Na4SnSe4 in P-421c was studied in HSE06, where its theoretical bandgap equals 2.46 eV. In experiments on Na4SnSe4 (tetragonal), the band gap is 2.17 eV (single crystal).
Within RPBE, the Zr$_5$N$_4$(0001) surface in P$\bar{3}$m1, #164 (slab: large) is found to have a CO adsorption energy (RPBE) of -2.815 eV.
Within r2SCAN, half-Heusler MnCoSb in F-43m is found to have a ΔH$_f$ of -0.14 eV/atom.
Within r2SCAN, AgSc6S4 in Cmcm is found to have a D$_{calc}$ of 4.01 g/cm^3, a decomposition energy ΔE$_d$ (compound minus competing phases) of -11 meV per atom, a cohesive energy of 5.14 eV/atom and a Fermi-level density of states of 0.54 per eV per atom.